Calculated properties

a mean-field microkinetic model on r2SCAN+rVV10//rev-vdW-DF2 (worse than guessing on published processes) gives MoSi2 deposited by thermal ALD (MoF5 pulse, then SiH3N(CH3)2 pulse) on Mo/Si-terminated tetragonal MoSi2(110) (doses: 10 Pa for 2 s then 100 Pa for 10 s, with 5 s purges) (remark: this model missed its lab check; growth from the precursor alone may be false; some by-products' volatility is assumed; saturation is unsure, as dense layers rebuild the surface; no growth of MoSi2, with solid C favoured; that may be false, as this functional puts deposition too far uphill; the outcome rests on a by-product's vapour pressure, which is very unsure) a net Mo growth per cycle (200 °C) of 0.030 atoms/nm² and a net Si growth per cycle (200 °C) of 0.061 atoms/nm². a mean-field microkinetic model on rev-vdW-DF2 (worse than guessing on published processes) predicts that the thermal ALD cycle MoO2I2 / purge / B2H6 / purge for Mo on Mo(111) (doses: 10 Pa for 2 s then 100 Pa for 10 s, with 5 s purges) (remark: this model missed its lab check; a real surface may go on oxidising; saturation is unsure, as dense layers rebuild the surface; no growth of Mo, with solid B6O favoured; that may be false, as this functional puts deposition too far uphill; the precursor alone deposits more if its residues can form a compound) has a net Mo growth per cycle (300 °C) of 0.00 atoms/nm². a mean-field microkinetic model on RPBE//rev-vdW-DF2 (worse than guessing on published processes) predicts that thermal ALD of Mo2N on Mo/N-terminated β-Mo2N(001) from MoF5, then NH3 (doses: 10 Pa for 2 s then 100 Pa for 10 s, with 5 s purges) (remark: this model missed its lab check; the model lacks some of a nitride's states, so a lack of growth may be false; growth from the precursor alone may be false; saturation is unsure, as dense layers rebuild the surface; no growth of Mo2N; that may be false, as this functional puts deposition too far uphill) has a net Mo growth per cycle (400 °C) of -0.056 atoms/nm² and a net N growth per cycle (400 °C) of 0.00 atoms/nm². a mean-field microkinetic model on r2SCAN+rVV10//rev-vdW-DF2 (worse than guessing on published processes) predicts that Mo5Si3-on-Mo5Si3(110) thermal ALD (Si-terminated starting surface, MoOCl4 pulse then SiH2I2 pulse) (doses: 10 Pa for 2 s then 100 Pa for 10 s, with 5 s purges) (remark: this model missed its lab check; some by-products' volatility is assumed; saturation is unsure, as dense layers rebuild the surface; no growth of Mo5Si3, with solid SiO2 favoured; that may be false, as this functional puts deposition too far uphill) has a net Mo growth per cycle (400 °C) of 0.00 atoms/nm² and a net Si growth per cycle (400 °C) of 0.00 atoms/nm². a mean-field microkinetic model on r2SCAN+rVV10//rev-vdW-DF2 (worse than guessing on published processes) predicts that thermal ALD of Mo3Si on Si-terminated Mo3Si(110) from MoF5, then SiH3CH3 (doses: 10 Pa for 2 s then 100 Pa for 10 s, with 5 s purges) (remark: this model missed its lab check; saturation is unsure, as dense layers rebuild the surface; no growth of Mo3Si, with solid C favoured; that may be false, as this functional puts deposition too far uphill; not yet steady; a gap in growth may be false, as a full layer can jam in the model) has a net Mo growth per cycle (300 °C) of 0.00 atoms/nm², a net Si growth per cycle (300 °C) of 0.0089 atoms/nm², a net Mo growth per cycle (400 °C) of 0.0095 atoms/nm² and a net Si growth per cycle (400 °C) of 0.019 atoms/nm².